Simulation summary

La4GaTeSe2 (P2/m) / r2SCAN+rVV10 / bulk resistivity times mean free path along the axis where the product is largest: 33.3 ×10⁻¹⁶ Ω m²
MnRu2Ge (P4/mmm) / r2SCAN+SOC / magnetocrystalline anisotropy constant: 0.49 MJ/m³ / MAE: 0.16 meV per magnetic atom / anisotropy field Ba: 1.8 T / magnetic hardness parameter κ: 1.14 / upper bound on (BH)_max: 93 kJ/m³ / spin magnetization μ₀M: 0.68 T